Computed values

formula  space group  case  theory  result
Fe3Co3O8  R-3m  -  PBEsol  cell length a 5.617 Å; c-axis lattice parameter 14.10 Å
Co1 Mg2 O4 Zn1  Pmm2  In atom occupying a Co lattice site, on 1 of 4 sublattice sites  PBEsol  cell length a 3.001 Å; b lattice parameter 3.018 Å; c-axis lattice parameter 8.533 Å; doped-site bond distance d_avg, averaged over the 6 nearest neighbours 2.162 Å; volumetric strain based on volume per atom 3.241 %
Al1 N4 Sc3  C2/m  -  PBEsol  cell length a 10.23 Å; b lattice parameter 3.092 Å; c-axis lattice parameter 5.372 Å; D_calc 4.317 g/cc; average nearest-neighbor distance ⟨dNN⟩ 2.156 Å; conventional unit cell angle β 99.57 degrees
Ge1 Mo1 Si1  I4mm  Sn atom occupying a Si lattice site, on 1 of 9 sublattice sites  PBEsol  cell length a 3.270 Å; c-axis lattice parameter 8.082 Å; doped-site bond distance d_avg, averaged over the 10 nearest neighbours 2.736 Å; volumetric strain based on volume per atom 2.390 %